Compound & Space group & Case & Method & Remark & Result \\
\hline
Mo((CH3)3CN)2(N(CH3)2)2 adsorbed on Mo(110) precovered with 5.7 CH3 per nm² & - & surface cell area 1.75 nm² & RPBE//rev-vdW-DF2 & the same calculation in rev-vdW-DF2 missed its lab check on clean surfaces; it binds differently on the clean surface & ΔE$_{ads}$ relative to the clean surface (positive = weaker adsorption) 1.00 eV \\
initially bare Al(111), then modified (added F: 1.2 per nm²) & - & recoil ejection of AlF from the surface, kick along the outward normal to the group AlF as a whole, which has 6 Al-Al bonds to the surface and whose Al lies 1.69 Å below the highest atom, 0.83 nm² cell at 0 K & r²SCAN molecular dynamics & this method missed its lab check on differences between elements' cohesive energies; the threshold for a recoil of one of its atoms alone could be quite different & minimum recoil energy for ejection 2.56 eV; threshold recoil energy / frozen-atom removal energy 1.11 \\
S out-diffusion at the Al/Rh-terminated RhAl(110) surface & - & 1.3 S·nm⁻², most stable 2.15–4.3 Å subsurface site → most stable surface site & r²SCAN+rVV10 + harmonic transition-state theory on rescaled rev-vdW-DF2 geometries and vibrations & not checked against measurements; metastable, as a structure with a displaced host atom lies lower; the saddle leads to a state with a displaced host atom & log₁₀(k/s⁻¹) at 200 °C 11.9; log₁₀(k/s⁻¹) at 300 °C 12.1; log₁₀(k/s⁻¹) at 400 °C 12.3 \\
gallium zinc oxide (amorphous, 1 Ga per 1 Zn) & - & O atom (bonded to 1 Ga and 2 Zn at 1.86 to 1.92 Å), non-defective cell, melt-quench realization 5 & HSE06 on r²SCAN geometries & such values missed their lab check; a learned potential made the glass & ¹⁷O quadrupole coupling constant (C_Q) 4.92 MHz \\
ZrO$_{2}$($\bar{1}$11) (monoclinic, clean surface) & - & surface Zr atom (bonded to 6 O and H; 1.4 Å below the adsorbate-free surface's top heavy atom) beside intact adsorbed SiHMe3, adsorbate coverage of 0.75 per nm² & PBEsol ΔSCF on r²SCAN+rVV10 geometries & its lab check passed, but had no case like this; its calibration, in a metal, may not carry over; at best metastable, as a reacted form is lower; less sure for a transition metal in a compound & BE(Zr 3d5/2) relative to E$_{vac}$ of the surface prior to adsorption (single-line experimental calibration) 186.40 eV \\
hexagonal gallium(III) nitride & - & $\mathrm{Mn_{Ga}}$–$\mathrm{Al_{Ga}}$ center, charge +1, spin 3/2, about C1 symmetry, nucleus: Al with 4 N at 1.88 to 1.90 Å, part of the defect, 3.21 Å from the atom with the most spin & hybrid DFT (HSE06) & the sign means little, as η is near 1 & e²qQ/h of ²⁷Al -1.63 MHz; electric field gradient asymmetry parameter 0.98 \\
α-cristobalite SiO$_{2}$(101) with a single-silanol density of 4.9 nm⁻² & - & reaction OH* + EtOH → OEt* + H2O (surface group's replacement), 1.63 nm² supercell & rev-vdW-DF2//r²SCAN+rVV10 & not checked against measurements & ΔE$_{ads}$ of the pre-reaction complex (negative when bound) -0.83 eV; E(separated products) − E(separated reactants) -0.05 eV; E$_{rxn}$ at the preferred site among those considered (non-interacting reactants to non-interacting products) -0.14 eV; relative energy of the adsorbed product state before desorption (separated reactants = 0) -0.78 eV; ΔE$_{des}$ (gaseous product) 0.74 eV \\
wz-Zn$_{0.67}$Mg$_{0.33}$O alloyed with S at an anion fraction of 8.33% & - & fully relaxed, one Zn$_{32}$Mg$_{16}$O$_{44}$S$_{4}$ SQS, lowest unconstrained polarization switching pathway found for 48 f.u. & r²SCAN+rVV10 & - & V/N$_{cation}$ at the transition state 24.96 Å³; c/a at the transition state 1.599; theoretical electronic band gap (at the transition state) 2.00 eV \\
vacant O site near the interface of SiO$_{2}$ on both polar faces of Al$_{0.25}$Ga$_{0.75}$N & - & 1.1 Å into the amorphous SiO2 from interface 2, the N face, (000-1), of Al0.25Ga0.75N against SiO2, total charge 0, reaction: Si-Si + H2O → Si-OH + H-Si & RPBE & one path at one site in one model; the bonds that change differ from those named; an end point may not be fully relaxed; the reactants have a lower arrangement; not checked against measurements & E$_{IS}$ relative to neutral site + H$_{2}$O(g) 0.19 eV \\
V & Im-3m & Cl trapped at a vacancy, Cl next to 10 V & DFT (r2SCAN) & run without spin, though r2SCAN would give the crystal moments & Cl LVM energy (lowest of 3 modes, fixed host) 18 meV; second-lowest of the three local vibrational mode energies of Cl (host atoms fixed) 18 meV; highest of the three localised-mode energies of chlorine (frozen host) 31 meV \\
Pca2₁ ZrO$_{2}$ with an uncompensated oxygen-vacancy concentration of 3.12% of the O sublattice & - & (111) film strained 0% biaxially, Zr$_{32}$O$_{62}$ model cell, O migrating across the cation planes during uniform switching via Pbcm & DFT (r2SCAN) & the same calculation in r2SCAN+rVV10 missed its lab check; real films switch at far lower fields & forward intrinsic coercive field (maximum-slope estimate from the switching path) 13.9 MV/cm; intrinsic coercive field for backward switching, from the steepest slope of the energy path 13.8 MV/cm \\
clean NiSi(010) (Pnma setting, b the shortest axis) & - & C atom (in C6H7; bonded to 3 C, and to Ni of the surface) of reacted Pt(MeCp)Me3 (split into C2H6Pt (on Ni and Si), C6H7 (on Ni and Si) and CH3 (on Si)), adsorbate coverage of 0.89 per nm² & PBEsol ΔSCF on r²SCAN+rVV10 geometries & its lab check passed, but had no case like this; the thin slab distorts; the surface is metastable, as it has a lower form; other products may be lower & C 1s BE (vs. E$_{F}$, one-point calibration to experiment) 284.66 eV \\
the reaction Si3H8* → SiH3SiH2* + SiH3* on Si-terminated tetragonal WSi2(112) precovered with 4.8 CH3 per nm² & - & 1.24 nm² cell & harmonic transition-state theory on optB88-vdW//rev-vdW-DF2 & the same calculation in rev-vdW-DF2 missed its lab check on clean surfaces' barriers; the layer rearranges into a higher form than its reference, and a lower one may exist; the barrier may be too high, as the path starts above the reactants' lowest state; DFT didn't follow the whole path & log10 of the reverse reaction rate per site in s⁻¹ at unit coverages and 300 °C 4.5 \\
Sn at the coincidence interface of Cu(111) with two sheets of 2H-MoS2 & - & A = 1.04 nm² per solute, coincidence lattice of 19:12 surface meshes, azimuthal rotation 6.6°, MoS$_{2}$ strained by -0.2% and -0.2% & RPBE+D4 & not checked against measurements; an idealized interface, with no sites tried inside the MoS2 & segregation energy at the most stable site, relative to a substitutional site in bulk Cu (negative = favorable segregation) 0.01 eV \\
O$_{3}$ on an initially clean TiO$_{2}$(001) surface, anatase polymorph & - & coverage 0.78 × 10¹⁴ cm⁻², molecular state & r²SCAN+rVV10 & the real surface's reconstruction is left out; the surface is metastable, as it has a lower form; at best metastable, as a reacted form is lower in r2SCAN+rVV10; a bond of the surface opens & surface deformation energy 2.59 eV; adsorbate deformation energy 1.03 eV; interaction energy between the distorted adsorbate and distorted surface -5.05 eV; nonlocal dispersion contribution to the adsorption energy -0.17 eV; ΔZPE_ads 0.05 eV; highest harmonic vibrational frequency of the adsorbate 946 1/cm \\
indium gallium oxide (amorphous, 1 In per 1 Ga) & - & In atom (neighbours O at 2.09, 2.11, 2.25 and 2.35 Å; H at 1.73 Å; nearest metal In at 3.15 Å; 1.73 Å from the defect) at an O vacancy with one H 2.5 Å away (charge -1; as H on metal; the missing O was bonded to 3 In; the metals nearest to the vacant site are In at 1.6 Å, In at 1.9 Å, In at 2.2 Å, Ga at 3.2 Å and In at 3.5 Å) & HSE06 ΔSCF on r²SCAN geometries & not checked against measurements; a learned potential made the glass; metals trap two of the electrons, and in HSE06 such forms are almost never as stable as charge +1; without the cell's charged background, about 0.2 eV higher per unit of positive charge & In 3d binding energy relative to the average for indium in the defect-free film -0.33 eV \\